{"compound": "α-cristobalite GeO2", "space_group": "P41212", "system": "(101) surface, 8.2 Å film", "method": "DFT-HSE06", "CBM depth below vacuum [eV]": 4.49}